When monoclinic ordered WSe1.25Te0.75 (space group Cm) (-0.75% [001] uniaxial strain) is calculated with PBE+D3(BJ), the volume is 21.5 Å³ per atom.